Relaxed structures from a DFT study of La substituting for Hf at the (110) twin boundary in monoclinic HfO2

They can include metastable forms and reference structures, such as a clean host or a free molecule. Learned potentials proposed many of the starting structures, and made any amorphous part.

A periodic cell (Hf107LaO216, charge -1), relaxed in r2SCAN:
324
Lattice="9.7484 7.2311 0 -6.1364 7.2311 0 0 0 32.7046" pbc="T T T"
Hf -3.929 6.596 0.053
Hf 1.366 6.596 0.052
Hf 6.661 6.596 0.052
O 1.169 1.053 0.311
O 0.327 8.284 0.31
O 5.622 8.284 0.31
O -2.789 6.24 1.717
O -0.133 6.191 1.683
O 2.506 6.24 1.717
O 5.162 6.191 1.683
O 7.801 6.24 1.717
O 4.32 13.422 1.683
Hf -0.441 0.72 1.778
O 2.369 3.106 1.845
Hf -1.282 7.952 1.778
Hf 4.013 7.952 1.777
O 1.527 10.337 1.846
O 6.822 10.337 1.845
O -0.242 2.813 1.952
Hf -1.386 4.513 1.987
Hf 3.909 4.513 1.987
O -1.083 10.044 1.951
O 4.212 10.044 1.951
Hf 3.067 11.745 1.988
O 1.15 0.972 3.201
O 0.308 8.203 3.203
O 5.604 8.202 3.201
Hf -3.991 6.46 3.418
Hf 1.305 6.46 3.417
Hf 6.6 6.46 3.418
Hf 1.295 2.982 3.569
O -2.304 7.782 3.599
O 2.99 7.782 3.599
O 8.287 7.78 3.6
Hf 0.454 10.213 3.571
Hf 5.748 10.213 3.569
O 0.076 4.702 3.74
O 5.371 4.702 3.74
O 4.529 11.933 3.74
O -2.554 4.694 3.783
O 2.742 4.695 3.783
O 1.9 11.925 3.783
O -0.096 2.525 5.241
O 2.552 2.57 5.213
O -0.938 9.757 5.242
O 1.71 9.802 5.216
O 4.356 9.756 5.239
O 7.006 9.799 5.212
O -3.87 6.802 5.411
O 1.427 6.801 5.41
O 6.721 6.8 5.411
Hf -1.298 4.288 5.466
Hf 3.997 4.289 5.466
Hf 3.154 11.519 5.469
Hf -2.19 8.081 5.633
Hf 3.105 8.08 5.632
Hf 8.4 8.079 5.636
O -1.23 6.304 5.865
O 4.068 6.305 5.864
O 3.224 13.534 5.865
O 0.416 4.536 6.706
O 5.711 4.536 6.708
O 4.871 11.765 6.704
Hf 1.349 2.75 6.987
Hf 0.508 9.984 6.993
Hf 5.803 9.98 6.987
O -2.225 3.985 7.245
O 3.067 3.992 7.245
Hf -4.841 6.541 7.187
Hf 0.454 6.543 7.184
Hf 5.749 6.543 7.187
O 2.226 11.222 7.251
O 0.083 1.074 7.366
O -3.406 8.266 7.415
O -0.758 8.307 7.365
O 1.888 8.266 7.414
O 4.536 8.307 7.363
O 7.184 8.259 7.417
O -3.564 6.097 8.812
O 1.728 6.109 8.816
O 7.017 6.104 8.829
O -0.924 6.062 8.857
O 4.371 6.064 8.854
O 3.526 13.284 8.854
O 1.387 3.156 8.988
O 0.541 10.385 8.996
O 5.837 10.378 8.985
Hf -2.136 7.828 9.075
Hf 3.157 7.828 9.075
Hf 8.453 7.822 9.085
Hf -2.189 4.386 9.267
Hf 3.107 4.395 9.268
Hf 2.258 11.617 9.276
O -1.264 2.594 9.523
O -2.102 9.837 9.523
O 3.195 9.831 9.521
O 0.417 0.835 10.326
O -0.435 8.074 10.339
O 4.868 8.071 10.331
Hf -4.784 6.277 10.623
Hf 0.514 6.289 10.623
Hf 5.809 6.295 10.631
Hf 0.46 2.846 10.783
O -3.091 7.541 10.832
O 2.212 7.55 10.842
Hf -0.396 10.083 10.801
Hf 4.91 10.078 10.788
O 7.516 7.53 10.859
O -3.398 4.544 11.017
O -0.746 4.604 10.976
O 1.902 4.582 11.02
O 4.543 4.63 10.984
O 1.05 11.793 11.042
O 3.693 11.837 10.986
O 1.723 2.456 12.428
O -0.911 2.366 12.468
O 3.532 9.641 12.477
O 6.164 9.643 12.451
O -1.779 9.669 12.461
O 0.86 9.661 12.47
O -4.706 6.554 12.613
O 0.596 6.629 12.619
O 5.872 6.651 12.644
Hf -2.121 4.128 12.686
Hf 3.164 4.163 12.688
Hf 2.327 11.379 12.698
Hf -3.011 7.89 12.841
Hf 2.283 7.918 12.859
Hf 7.58 7.912 12.881
O -2.038 6.128 13.041
O 3.266 6.177 13.087
O 2.414 13.386 13.089
O -0.481 4.33 14.06
O 4.802 4.382 14.133
Hf 0.546 2.582 14.231
O 3.934 11.577 14.164
Hf 4.986 9.848 14.258
Hf -0.321 9.854 14.265
O -3.123 3.895 14.429
O 2.134 3.973 14.422
O -4.311 8.089 14.446
O -1.515 8.163 14.446
O 1.322 11.153 14.444
Hf -0.419 6.374 14.463
Hf 4.879 6.44 14.488
Hf 4.024 13.646 14.501
O -0.769 0.957 14.622
O 1.091 8.097 14.581
O 6.375 8.11 14.609
O 3.708 8.206 14.593
O -1.903 5.896 15.874
O 2.377 13.273 15.94
O 3.294 6.118 15.975
O 0.985 2.72 16.322
O -4.801 6.186 16.346
O 0.646 6.253 16.295
O 5.869 6.321 16.326
Hf 7.524 7.748 16.296
Hf 2.2 7.786 16.255
O 0.175 9.904 16.342
O 5.37 9.985 16.326
Hf -2.73 4.153 16.416
Hf 2.515 4.278 16.395
La -3.034 7.867 16.377
Hf 1.743 11.365 16.417
O -2.339 10.044 16.552
O -1.658 2.486 16.663
O 2.814 9.699 16.683
Hf -0.075 2.775 18.129
O -1.229 4.55 18.088
O 1.397 4.505 18.106
Hf 4.384 10.036 18.146
Hf -0.919 10.112 18.128
O 0.564 11.742 18.068
O 5.879 11.745 18.107
O 3.189 11.778 18.075
O -0.4 0.661 18.225
O 4.035 4.648 18.154
O 1.541 7.66 18.205
O 6.801 7.715 18.222
Hf 0.017 6.243 18.337
O -1.183 7.956 18.297
Hf 5.306 6.28 18.351
O 4.144 7.95 18.351
Hf 4.454 13.459 18.379
O -3.962 7.769 18.478
O -1.65 2.542 19.585
O -2.49 9.81 19.572
O 2.787 9.791 19.594
Hf -2.658 4.3 19.794
Hf 2.62 4.31 19.793
Hf 1.777 11.525 19.783
Hf 2.62 7.784 19.932
Hf 7.919 7.778 19.916
O 0.942 2.964 19.984
Hf -2.664 7.795 19.974
O 0.111 10.212 19.984
O 5.409 10.186 19.985
O -1.435 6.074 20.122
O 1.174 6.072 20.147
O 6.478 6.061 20.143
O 3.017 13.295 20.125
O -4.085 5.975 20.226
O 3.831 6.087 20.188
O -0.425 0.992 21.629
O -3.915 8.182 21.618
O 1.377 8.182 21.603
O 4.021 8.243 21.647
O 6.673 8.169 21.597
O -1.263 8.241 21.655
O -2.757 3.919 21.796
O 2.515 3.948 21.798
Hf -5.348 6.456 21.841
Hf -0.064 6.468 21.837
Hf 5.224 6.473 21.834
O 1.679 11.188 21.792
Hf 0.831 2.67 21.999
Hf -0.003 9.913 22.008
Hf 5.293 9.901 22.005
O -0.12 4.454 22.259
O 5.17 4.454 22.258
O 4.334 11.672 22.274
O -1.774 6.215 23.096
O 3.531 6.221 23.118
O 2.687 13.443 23.105
Hf -2.702 8.004 23.374
Hf 2.592 8.004 23.361
Hf 7.888 7.996 23.353
Hf -1.806 4.205 23.557
Hf 3.486 4.211 23.558
O -4.418 6.755 23.64
O 0.874 6.758 23.633
O 6.171 6.757 23.634
Hf 2.647 11.438 23.56
O -0.593 2.442 23.759
O 2.054 2.485 23.806
O -1.436 9.683 23.771
O 1.21 9.72 23.8
O 3.857 9.674 23.777
O 6.507 9.71 23.807
O -3.075 4.641 25.211
O 2.219 4.643 25.213
O 1.378 11.871 25.215
O -0.426 4.687 25.254
O 4.868 4.689 25.259
O 4.026 11.919 25.259
O -2.734 7.594 25.382
O 2.556 7.601 25.379
O 7.858 7.595 25.374
Hf 0.788 2.921 25.45
Hf -0.055 10.154 25.454
Hf 5.24 10.151 25.451
Hf -4.453 6.356 25.645
Hf 0.843 6.359 25.642
Hf 6.139 6.36 25.639
O 0.755 0.914 25.92
O -0.09 8.146 25.917
O 5.207 8.145 25.921
O -0.912 2.676 26.733
O -1.752 9.908 26.738
O 3.544 9.908 26.739
Hf -1.858 4.455 26.998
Hf 3.437 4.457 27
Hf 2.595 11.686 27
O 1.743 3.196 27.229
Hf -1.803 7.897 27.165
Hf 3.49 7.898 27.161
Hf 8.784 7.897 27.158
O 0.903 10.426 27.231
O 6.197 10.428 27.23
O -0.599 6.131 27.381
O 4.695 6.132 27.384
O -3.242 6.176 27.417
O 2.052 6.178 27.414
O 7.347 6.178 27.414
O 3.854 13.362 27.384
O -3.061 8.317 28.834
O 2.234 8.317 28.834
O 7.529 8.317 28.832
O 0.415 1.102 28.873
O -0.426 8.332 28.874
O 4.869 8.333 28.875
O -1.932 4.116 29.024
O 3.362 4.117 29.024
O 2.52 11.349 29.026
Hf -4.511 6.593 29.061
Hf 0.785 6.592 29.06
Hf 6.079 6.593 29.059
Hf 1.663 2.829 29.233
Hf 0.822 10.06 29.234
Hf 6.116 10.06 29.233
O 0.686 4.582 29.449
O 5.981 4.582 29.449
O 5.14 11.813 29.45
O -0.798 6.395 30.561
O 4.497 6.395 30.561
Hf -1.869 8.126 30.621
Hf 3.427 8.126 30.62
Hf 8.721 8.126 30.619
O 3.655 13.627 30.562
Hf -0.925 4.328 30.849
Hf 4.37 4.328 30.849
O -3.466 6.773 30.789
O 1.829 6.772 30.789
O 7.124 6.773 30.788
Hf 3.528 11.559 30.851
O 0.231 2.563 30.968
O 2.865 2.621 30.959
O -0.61 9.794 30.968
O 4.685 9.794 30.968
O 2.024 9.852 30.96
O 7.319 9.852 30.959
O 0.664 4.688 32.332
O 5.96 4.688 32.332
O 5.118 11.919 32.332
Hf 1.722 3.007 32.618
O -1.954 4.459 32.648
O 3.341 4.459 32.648
Hf 0.88 10.238 32.62
Hf 6.175 10.238 32.618
O 2.499 11.691 32.649
O -2.28 7.989 32.67
O 3.015 7.988 32.669
O 8.31 7.989 32.669

A periodic cell (Hf107LaO216, charge -1), relaxed in r2SCAN:
324
Lattice="9.7484 7.2311 0 -6.1364 7.2311 0 0 0 32.7046" pbc="T T T"
O -1.765 4.282 0.042
O 3.528 4.283 0.04
Hf -4.039 6.601 0.028
Hf 1.256 6.602 0.027
Hf 6.551 6.601 0.029
O 2.687 11.514 0.041
O -2.465 8.14 0.065
O 2.83 8.141 0.064
O 8.125 8.14 0.065
O 1.011 1.05 0.325
O 0.17 8.282 0.326
O 5.466 8.282 0.326
O -0.214 6.14 1.705
O 5.081 6.142 1.705
O -2.877 6.203 1.69
O 2.418 6.206 1.689
O 7.713 6.206 1.691
O 4.239 13.371 1.703
Hf -0.54 0.677 1.846
Hf -1.382 7.907 1.846
Hf 3.914 7.91 1.845
O 2.205 3.143 1.9
O 1.366 10.373 1.901
O 6.66 10.373 1.902
Hf -1.467 4.476 2.092
Hf 3.828 4.477 2.085
Hf 2.987 11.709 2.09
O -0.438 2.726 2.194
O -1.28 9.958 2.195
O 4.018 9.96 2.194
O 1.095 0.926 3.214
O 0.252 8.159 3.218
O 5.548 8.16 3.219
Hf -4.076 6.399 3.442
Hf 1.219 6.4 3.44
Hf 6.514 6.401 3.444
Hf 1.169 2.935 3.633
Hf 0.33 10.167 3.634
Hf 5.624 10.169 3.637
O -2.368 7.658 3.668
O 2.923 7.668 3.666
O 8.221 7.663 3.671
O -0.039 4.688 3.823
O 5.258 4.688 3.82
O 4.414 11.92 3.821
O -2.678 4.664 3.866
O 2.618 4.67 3.86
O 1.776 11.9 3.863
O -0.217 2.461 5.309
O 2.445 2.505 5.263
O -1.05 9.698 5.313
O 4.242 9.702 5.309
O 6.891 9.746 5.285
O 1.6 9.752 5.277
Hf -1.421 4.231 5.543
Hf 3.879 4.235 5.522
O -4.023 6.77 5.45
O 1.276 6.778 5.45
O 6.568 6.774 5.455
Hf 3.031 11.465 5.536
Hf -2.317 8.02 5.695
Hf 2.981 8.026 5.694
Hf 8.269 8.015 5.699
O -1.38 6.238 5.969
O 3.922 6.245 5.96
O 3.079 13.468 5.968
O 0.294 4.476 6.779
O 5.584 4.481 6.788
O 4.749 11.709 6.784
Hf 1.219 2.675 7.046
Hf 0.388 9.925 7.06
Hf 5.682 9.925 7.061
Hf -4.964 6.483 7.245
Hf 0.329 6.491 7.234
Hf 5.614 6.491 7.25
O -2.355 3.933 7.327
O 2.93 3.928 7.289
O 2.098 11.17 7.32
O -0.054 1.007 7.438
O -0.885 8.251 7.445
O 4.406 8.268 7.44
O -3.529 8.186 7.472
O 1.766 8.222 7.47
O 7.052 8.201 7.488
O -1.055 6 8.939
O 4.219 6.048 8.897
O -3.708 6.053 8.92
O 1.589 6.087 8.873
O 6.879 6.057 8.917
O 3.398 13.242 8.939
O 1.273 2.979 9.037
Hf -2.272 7.767 9.149
Hf 3.018 7.777 9.137
Hf 8.322 7.765 9.143
O 0.439 10.298 9.071
O 5.717 10.308 9.08
Hf -2.324 4.332 9.35
Hf 2.973 4.316 9.284
Hf 2.139 11.562 9.342
O -1.379 2.549 9.588
O -2.222 9.765 9.583
O 3.086 9.79 9.603
O 0.217 0.759 10.495
O -0.609 7.998 10.472
O 4.679 8.007 10.502
Hf -4.917 6.242 10.725
Hf 0.371 6.22 10.692
Hf 5.678 6.251 10.718
Hf 0.292 2.791 10.874
O 1.652 4.492 10.892
O 4.471 4.562 10.909
O -3.265 7.551 10.918
O 2.012 7.555 10.898
O 7.334 7.554 10.911
Hf -0.523 10.025 10.868
Hf 4.776 10.038 10.881
O -3.53 4.506 11.107
O -0.922 4.564 11.087
O 0.956 11.747 11.099
O 3.577 11.797 11.076
O -1.132 2.433 12.598
O 1.415 2.358 12.639
O -1.791 9.562 12.623
O 0.745 9.694 12.573
O 3.403 9.695 12.627
O 5.991 9.668 12.597
Hf -2.3 4.131 12.787
La 2.934 4.26 12.807
O 0.625 6.394 12.755
O 5.901 6.434 12.768
O -4.734 6.456 12.756
Hf 2.159 11.378 12.776
Hf 7.51 7.845 12.911
Hf -3.079 7.866 12.921
Hf 2.179 7.945 12.887
O -2.03 6.154 13.108
O 3.397 6.435 13.119
O 2.427 13.361 13.114
Hf -0.408 9.824 14.411
Hf 4.907 9.851 14.417
Hf 0.421 2.573 14.513
O -3.403 4.109 14.519
O -0.844 4.252 14.545
O 1.09 11.27 14.518
Hf -0.498 6.379 14.603
Hf 4.81 6.47 14.648
O -4.288 8.061 14.588
O 0.978 8.088 14.56
O 6.304 8.095 14.585
O 8.937 8.113 14.629
O 3.658 11.493 14.598
Hf 3.978 13.608 14.6
O -1.653 8.14 14.689
O 1.746 4.101 14.766
O 4.547 4.29 14.767
O 3.649 8.252 14.769
O -2.132 6.101 16.035
O 2.326 13.335 16.037
O 3.174 6.146 16.051
Hf 7.46 7.824 16.287
Hf -3.16 7.851 16.298
Hf 2.126 7.862 16.286
Hf -2.485 4.121 16.368
Hf 2.869 4.125 16.417
O -4.818 6.444 16.435
O 0.463 6.488 16.431
O 5.716 9.78 16.445
Hf 1.966 11.337 16.382
O 1.322 2.366 16.535
O 5.795 6.5 16.46
O 0.433 9.738 16.452
O -1.342 2.44 16.646
O -2.207 9.643 16.76
O 3.036 9.675 16.799
O -3.65 4.497 18.062
O 1.64 4.494 18.056
O -1.018 4.565 18.081
O 4.288 4.585 18.119
O 0.799 11.731 18.057
O 3.43 11.816 18.104
Hf 0.168 2.788 18.215
Hf -0.681 10.027 18.217
Hf 4.604 10.04 18.218
O -3.396 7.512 18.286
O 1.886 7.534 18.279
O 7.189 7.559 18.279
Hf -5.055 6.227 18.472
Hf 0.234 6.228 18.462
Hf 5.537 6.245 18.483
O 0.078 0.753 18.644
O 4.537 8.002 18.645
O -0.752 7.994 18.652
O -1.493 2.546 19.589
O -2.334 9.781 19.608
O 2.968 9.787 19.625
Hf -2.451 4.308 19.805
Hf 2.841 4.312 19.817
Hf 2.001 11.543 19.811
Hf -2.4 7.772 20.014
Hf 2.89 7.778 20.011
Hf 8.19 7.774 20.018
O 1.128 3.056 20.06
O 0.289 10.293 20.063
O 5.582 10.293 20.062
O -1.197 6.007 20.218
O 4.095 6.021 20.231
O 3.254 13.243 20.234
O -3.852 6.029 20.268
O 1.441 6.032 20.256
O 6.738 6.043 20.257
O -0.191 1.012 21.714
O -3.685 8.19 21.668
O -1.031 8.238 21.716
O 1.61 8.189 21.666
O 4.263 8.242 21.719
O 6.905 8.19 21.67
O -2.504 3.914 21.833
O 2.783 3.923 21.837
O 1.939 11.158 21.84
Hf -5.119 6.47 21.91
Hf 0.176 6.469 21.906
Hf 5.467 6.473 21.914
Hf 1.072 2.686 22.07
Hf 0.231 9.92 22.068
Hf 5.526 9.92 22.067
O 0.139 4.465 22.38
O 5.429 4.467 22.378
O 4.593 11.698 22.385
O -1.55 6.223 23.167
O 3.747 6.225 23.175
O 2.906 13.458 23.174
Hf -2.478 8.011 23.433
Hf 2.816 8.014 23.433
Hf 8.111 8.013 23.435
Hf -1.587 4.218 23.614
Hf 3.709 4.219 23.618
Hf 2.867 11.451 23.617
O -4.196 6.777 23.709
O 1.098 6.775 23.706
O 6.394 6.775 23.709
O -0.375 2.451 23.843
O -1.218 9.683 23.841
O 4.076 9.683 23.844
O 2.276 2.499 23.872
O 1.433 9.729 23.872
O 6.729 9.73 23.873
O -2.856 4.652 25.285
O -0.21 4.689 25.333
O 2.439 4.651 25.285
O 5.085 4.689 25.334
O 1.597 11.883 25.286
O 4.243 11.922 25.336
Hf 1.001 2.929 25.511
O -2.525 7.619 25.458
O 2.768 7.62 25.458
O 8.062 7.62 25.46
Hf 0.16 10.16 25.511
Hf 5.454 10.16 25.51
Hf -4.243 6.372 25.711
Hf 1.052 6.372 25.709
Hf 6.347 6.372 25.712
O 0.953 0.919 25.984
O 0.111 8.15 25.983
O 5.405 8.15 25.984
O -0.66 2.695 26.868
O -1.502 9.926 26.867
O 3.793 9.926 26.868
Hf -1.644 4.462 27.071
Hf 3.651 4.462 27.072
Hf 2.81 11.693 27.072
Hf -1.592 7.902 27.246
Hf 3.702 7.902 27.245
Hf 8.998 7.902 27.247
O 1.991 3.16 27.277
O 1.149 10.391 27.277
O 6.444 10.391 27.276
O -0.397 6.14 27.455
O 4.898 6.14 27.455
O -3.048 6.187 27.481
O 2.247 6.186 27.481
O 7.542 6.187 27.482
O 4.056 13.372 27.456
O -2.837 8.282 28.941
O 2.458 8.283 28.941
O 7.753 8.282 28.942
O 0.629 1.049 28.974
O -0.213 8.279 28.973
O 5.082 8.279 28.973
O -1.808 4.202 29.107
O 3.487 4.202 29.107
Hf -4.285 6.581 29.135
Hf 1.01 6.581 29.135
Hf 6.305 6.582 29.136
O 2.646 11.433 29.107
Hf 1.815 2.846 29.268
Hf 0.974 10.077 29.268
Hf 6.269 10.078 29.268
O 0.798 4.577 29.475
O 6.093 4.577 29.475
O 5.251 11.808 29.474
Hf -1.716 8.112 30.763
Hf 3.579 8.113 30.763
Hf 8.874 8.113 30.764
O 3.01 2.612 30.943
Hf -0.78 4.323 30.936
Hf 4.515 4.322 30.935
O -0.497 6.44 30.872
O 4.797 6.439 30.872
O -3.195 6.644 30.858
O 2.1 6.644 30.857
O 7.395 6.644 30.858
O 2.169 9.843 30.943
O 7.463 9.844 30.944
Hf 3.674 11.554 30.936
O 3.956 13.671 30.871
O 0.365 2.571 30.984
O -0.476 9.802 30.983
O 4.818 9.802 30.984
O 0.842 4.614 32.377
O 6.136 4.613 32.379
O 5.296 11.845 32.377
Hf 1.866 2.909 32.627
Hf 1.026 10.14 32.627
Hf 6.321 10.141 32.629

A periodic cell (Hf107LaO216, charge -1), relaxed in r2SCAN:
324
Lattice="9.7484 7.2311 0 -6.1364 7.2311 0 0 0 32.7046" pbc="T T T"
O -1.805 4.366 0.083
O 3.489 4.366 0.084
Hf -4.079 6.69 0.072
Hf 1.216 6.689 0.073
Hf 6.511 6.69 0.072
O -2.502 8.224 0.106
O 2.792 8.224 0.106
O 8.087 8.225 0.106
O 2.648 11.597 0.083
O 0.973 1.139 0.372
O 0.131 8.369 0.371
O 5.426 8.37 0.371
O -0.256 6.226 1.749
O 5.039 6.225 1.748
O -2.919 6.294 1.736
O 2.376 6.293 1.736
O 7.671 6.293 1.734
O 4.198 13.457 1.748
Hf -0.581 0.764 1.89
O 2.155 3.237 1.945
Hf -1.423 7.994 1.89
Hf 3.872 7.994 1.89
O 1.314 10.468 1.944
O 6.609 10.468 1.944
Hf -1.512 4.564 2.135
Hf 3.782 4.564 2.137
Hf 2.941 11.795 2.134
O -0.487 2.812 2.245
O -1.329 10.043 2.244
O 3.965 10.043 2.244
O 1.053 1.016 3.261
O 0.212 8.247 3.26
O 5.507 8.247 3.259
Hf -4.12 6.487 3.488
Hf 1.175 6.487 3.489
Hf 6.469 6.485 3.486
Hf 1.123 3.025 3.684
O -2.411 7.748 3.717
O 2.885 7.745 3.717
O 8.179 7.746 3.715
Hf 0.281 10.256 3.681
Hf 5.577 10.255 3.681
O -2.724 4.754 3.911
O -0.086 4.777 3.868
O 2.571 4.753 3.913
O 5.207 4.777 3.868
O 1.729 11.985 3.91
O 4.367 12.007 3.867
O 2.391 2.604 5.331
O 1.552 9.832 5.324
O 6.847 9.833 5.324
O -0.259 2.554 5.36
O -1.102 9.784 5.358
O 4.195 9.782 5.357
O -4.069 6.866 5.498
O 1.224 6.866 5.498
O 6.518 6.866 5.495
Hf -1.469 4.32 5.586
Hf 3.824 4.318 5.589
Hf 2.985 11.549 5.583
Hf -2.364 8.109 5.745
Hf 2.931 8.108 5.744
Hf 8.227 8.108 5.742
O -1.428 6.327 6.023
O 3.865 6.324 6.023
O 3.024 13.556 6.02
O 0.252 4.569 6.823
O 5.547 4.567 6.818
O 4.704 11.796 6.818
Hf 1.179 2.781 7.116
Hf 0.337 10.009 7.106
Hf 5.634 10.009 7.107
Hf -5.012 6.572 7.287
Hf 0.281 6.575 7.291
Hf 5.576 6.573 7.285
O -2.4 4.014 7.366
O 2.898 4.013 7.377
O 2.057 11.24 7.366
O -0.089 1.108 7.487
O -3.582 8.292 7.531
O -0.933 8.341 7.489
O 1.713 8.29 7.528
O 4.361 8.338 7.49
O 7.008 8.287 7.525
O -3.753 6.125 8.929
O 1.541 6.141 8.947
O 6.833 6.127 8.938
O -1.101 6.099 8.985
O 4.19 6.096 8.984
O 3.346 13.328 8.977
O 1.206 3.178 9.13
O 0.364 10.396 9.116
O 5.664 10.392 9.118
Hf -2.319 7.855 9.19
Hf 2.974 7.855 9.19
Hf 8.276 7.863 9.184
Hf -2.367 4.414 9.388
Hf 2.918 4.417 9.4
Hf 2.083 11.644 9.383
O -1.424 2.638 9.616
O 3.022 9.86 9.634
O -2.279 9.865 9.654
O 0.181 0.863 10.516
O -0.661 8.097 10.527
O 4.637 8.088 10.524
Hf -4.982 6.317 10.737
Hf 5.612 6.315 10.731
Hf 0.317 6.321 10.755
Hf 0.263 2.885 10.942
O -3.311 7.591 10.925
O 1.978 7.631 10.945
O 7.276 7.606 10.928
Hf -0.579 10.115 10.931
Hf 4.714 10.114 10.924
O -3.586 4.59 11.137
O 4.354 4.649 11.112
O -0.943 4.655 11.119
O 0.869 11.811 11.139
O 3.512 11.861 11.096
O 1.714 4.639 11.155
O 1.627 2.491 12.491
O -1.209 2.51 12.568
O 0.656 9.735 12.626
O 3.331 9.734 12.631
O 5.918 9.756 12.646
O -4.854 6.566 12.747
O -1.913 9.771 12.675
Hf -2.38 4.24 12.825
Hf 2.958 4.203 12.82
O 0.468 6.585 12.783
O 5.764 6.567 12.764
Hf 2.089 11.399 12.807
Hf 2.133 7.937 12.946
Hf 7.423 7.896 12.933
Hf -3.172 7.976 12.925
O 3.175 6.222 13.148
O -2.143 6.252 13.097
O 2.317 13.371 13.101
Hf -0.455 9.909 14.502
Hf 4.849 9.886 14.474
La 0.305 2.658 14.611
O -3.503 4.187 14.558
O 2.011 4.2 14.614
O 4.544 4.391 14.586
O -1.021 4.514 14.603
Hf -0.609 6.526 14.621
Hf 4.723 6.487 14.621
O -4.318 8.002 14.62
O 8.741 8.016 14.617
O -1.738 8.245 14.645
O 0.931 8.175 14.612
O 6.196 8.154 14.604
O 1.06 11.313 14.575
O 3.599 11.537 14.618
Hf 3.897 13.628 14.618
O 3.555 8.232 14.653
O -2.202 6.231 16.116
O 3.146 6.212 16.098
O 2.269 13.363 16.113
Hf 2.085 7.921 16.308
Hf 7.382 7.874 16.287
Hf -3.21 7.968 16.333
Hf -2.502 4.222 16.374
O 0.416 6.559 16.449
Hf 1.968 11.38 16.42
Hf 2.859 4.2 16.457
O -4.906 6.546 16.482
O 5.732 6.539 16.454
O 0.482 9.78 16.524
O 5.744 9.817 16.483
O -1.329 2.509 16.641
O -2.092 9.765 16.64
O 1.494 2.489 16.742
O 3.106 9.711 16.731
O -3.683 4.573 18.079
O -1.05 4.637 18.106
O 1.613 4.628 18.092
O 4.257 4.649 18.131
O 0.772 11.796 18.09
O 3.408 11.859 18.134
Hf 4.595 10.101 18.24
Hf 0.146 2.872 18.284
O -3.426 7.577 18.317
O 1.849 7.622 18.303
O 7.157 7.62 18.293
Hf -0.692 10.1 18.251
Hf -5.094 6.301 18.489
Hf 0.201 6.307 18.48
Hf 5.507 6.313 18.494
O 0.053 0.84 18.695
O -0.787 8.078 18.681
O 4.512 8.068 18.678
O -1.537 2.622 19.618
O -2.387 9.857 19.593
O 2.926 9.851 19.624
Hf -2.49 4.392 19.828
Hf 2.808 4.398 19.845
Hf 1.971 11.614 19.841
Hf -2.437 7.849 20.039
Hf 8.15 7.847 20.038
Hf 2.855 7.851 20.037
O 1.087 3.158 20.102
O 0.249 10.374 20.102
O 5.545 10.371 20.091
O -1.228 6.086 20.243
O -3.883 6.103 20.301
O 1.411 6.121 20.292
O 4.065 6.089 20.251
O 6.704 6.118 20.282
O 3.217 13.316 20.255
O -0.228 1.092 21.742
O -3.721 8.274 21.694
O -1.068 8.322 21.743
O 1.576 8.272 21.698
O 4.227 8.32 21.743
O 6.869 8.267 21.697
O -2.535 3.99 21.859
O 2.759 3.99 21.865
Hf -5.155 6.549 21.934
Hf 0.141 6.552 21.934
Hf 5.435 6.552 21.937
O 1.915 11.225 21.868
Hf 1.037 2.765 22.112
Hf 0.198 9.998 22.106
Hf 5.493 9.999 22.096
O 0.11 4.549 22.418
O 5.403 4.549 22.417
O 4.561 11.778 22.418
O -1.59 6.303 23.192
O 3.707 6.304 23.196
O 2.865 13.535 23.198
Hf -2.515 8.092 23.462
Hf 2.781 8.093 23.463
Hf 8.075 8.092 23.463
Hf -1.623 4.3 23.643
Hf 3.675 4.301 23.649
Hf 2.833 11.531 23.649
O -4.237 6.864 23.738
O 1.057 6.862 23.738
O 6.353 6.861 23.74
O -0.41 2.531 23.872
O 2.24 2.581 23.907
O -1.253 9.762 23.874
O 1.399 9.811 23.909
O 4.043 9.762 23.874
O 6.694 9.812 23.903
O -2.893 4.734 25.315
O 2.402 4.734 25.318
O 1.56 11.965 25.319
O -0.249 4.773 25.366
O 5.047 4.773 25.367
O 4.206 12.004 25.367
Hf 0.963 3.013 25.546
O -2.56 7.697 25.487
O 2.735 7.696 25.488
O 8.029 7.698 25.489
Hf 0.122 10.243 25.545
Hf 5.417 10.243 25.542
Hf -4.281 6.456 25.741
Hf 1.014 6.456 25.741
Hf 6.309 6.456 25.743
O 0.917 1.004 26.021
O 0.076 8.235 26.021
O 5.371 8.235 26.021
O -0.703 2.778 26.897
O -1.545 10.009 26.897
O 3.75 10.009 26.896
Hf -1.684 4.546 27.104
Hf 3.611 4.546 27.107
Hf 2.77 11.776 27.107
O 1.947 3.249 27.314
Hf -1.632 7.985 27.28
Hf 3.663 7.986 27.279
Hf 8.958 7.985 27.28
O 1.106 10.48 27.314
O 6.4 10.48 27.312
O -0.437 6.224 27.489
O 4.858 6.224 27.49
O -3.089 6.272 27.515
O 2.206 6.271 27.516
O 7.502 6.272 27.517
O 4.016 13.455 27.489
O 0.586 1.135 29.009
O -2.878 8.368 28.976
O -0.255 8.366 29.008
O 2.416 8.368 28.976
O 5.04 8.366 29.008
O 7.711 8.368 28.976
O -1.845 4.284 29.141
O 3.449 4.284 29.143
O 2.608 11.515 29.142
Hf -4.327 6.667 29.17
Hf 0.967 6.667 29.17
Hf 6.262 6.667 29.17
Hf 1.775 2.932 29.307
Hf 0.934 10.163 29.306
Hf 6.229 10.163 29.305
O 0.759 4.663 29.515
O 6.054 4.663 29.515
O 5.213 11.894 29.514
Hf -1.759 8.198 30.799
Hf 3.536 8.198 30.799
Hf 8.831 8.199 30.799
O -0.546 6.524 30.904
O 4.749 6.524 30.905
O -3.245 6.738 30.897
O 2.05 6.738 30.897
O 7.345 6.738 30.897
O 3.907 13.755 30.904
O 0.325 2.655 31.024
O 2.969 2.699 30.983
Hf -0.82 4.407 30.974
Hf 4.475 4.407 30.976
O -0.517 9.886 31.023
O 2.128 9.93 30.983
O 4.779 9.886 31.023
O 7.423 9.931 30.982
Hf 3.634 11.639 30.975
O 0.801 4.702 32.415
O 6.097 4.702 32.414
O 5.255 11.933 32.415
Hf 1.826 2.998 32.669
Hf 0.984 10.229 32.668
Hf 6.28 10.229 32.668
